YbBe2AsP in P3m1 by DFT (r2SCAN) => cell volume per atom 16.3 Å³/atom